Calculated properties

GGA-PBE predicts that Na$_{3}$HF$_{2}$ [C2/m, no. 12] (-1.6% uniaxial strain along [100]) (remark: doubtful) has a directionally averaged hole effective mass (harmonic mean) of 3.036 m₀.

GGA-PBEsol gives Na$_{2}$PtH$_{4}$ [I4/mmm, no. 139] (-3% biaxial strain in the (100) plane) (remark: doubtful) a directionally averaged hole effective mass (harmonic mean) of 1.893 m₀.

r²SCAN gives a two-dimensional (2D) nanosheet of ZrSSe (remark: doubtful) a directionally averaged hole effective mass (harmonic mean) of 2.937 m₀.

LDA gives La$_{2}$GaInO$_{6}$ [R$\bar{3}$, no. 148] (remark: doubtful) a directionally averaged hole effective mass (harmonic mean) of 1.401 m₀.

GGA-PBE gives aluminum antimonide (+3% biaxial strain in the (110) plane, other dimensions held) a directionally averaged hole effective mass (harmonic mean) of 0.123 m₀, an E$_{strained}$ − E$_{unstrained}$ of 19.31 meV atom⁻¹ and a direction-averaged in-plane stress σ$_{ip}$ (positive for tension) of 3.169 GPa. As measured, unstrained AlSb (zincblende, F-43m) has a hole mass of 0.4 m_e (300 K).

GGA-PBEsol gives MnNiF$_{4}$ [Cmmm, no. 65] (remark: doubtful) a directionally averaged hole effective mass (harmonic mean) of 2.848 m₀.

LDA gives antimony sulfide iodide [Pnma, no. 62] (+1.5% uniaxial strain along [001]) (remark: doubtful) a directionally averaged hole effective mass (harmonic mean) of 0.551 m₀.

GGA-PBEsol predicts that ordered Sn$_{0.5}$Si$_{0.5}$O$_{2}$ [Cmmm, no. 65] has a directionally averaged hole effective mass (harmonic mean) of 1.338 m₀.